Simulation summary

F₆SbTl [No. 12], (100) slab, 3.8 Å film; HSE06; theoretical smallest direct gap: 6.320 eV
BrILi₂ [No. 8], (010) slab, 4.3 Å film; HISS; theoretical smallest direct gap: 6.214 eV
BiSbSeTe₂ [No. 8], ultrathin sheet, 1 layer; HISS; theoretical smallest direct gap: 1.413 eV; hole effective mass mh* harmonically averaged over directions: 0.291 m0
HgS₃Zn₂ [No. 44], (100) slab, 7.8 Å film; HSE06; theoretical smallest direct gap: 2.718 eV
CGe₂Si₅ [No. 8], (010) slab, 9.2 Å film; HSEsol; theoretical smallest direct gap: 0.577 eV
Nb4SnSe8 [F-43m], (001) surface, 10.5 Å film; HSE06; theoretical smallest direct gap: 0.670 eV
As₂PtRb₂ [No. 63]; HISS; theoretical smallest direct gap: 1.666 eV
BiF₅Sr [No. 15], (110) slab, 8.4 Å film; HSE06; theoretical smallest direct gap: 6.528 eV
CdPb₃SSe₃ [No. 8]; PBEsol; theoretical smallest direct gap: 0.751 eV
Cl₃INV [No. 2]; r2SCAN+D3(BJ); theoretical smallest direct gap: 1.334 eV
Ba2MgBi2 [Cmc21]; r2SCAN; theoretical smallest direct gap: 0.847 eV
Ba₃Bi₄In₂ [No. 12], (010) slab, 7.4 Å film; HSE06; theoretical smallest direct gap: 0.548 eV
CdKSnTe₄Tl [No. 23]; HSE06; theoretical smallest direct gap: 1.925 eV
Rb₂Te₅ [No. 12], (001) slab, 5.1 Å film; HSE12; theoretical smallest direct gap: 1.548 eV
Cd3ZnS3Se [Cm]; HSE06; theoretical smallest direct gap: 1.951 eV
CdS₂Zn [No. 33], (010) slab, 11.9 Å film; vdW-DF2; theoretical smallest direct gap: 1.809 eV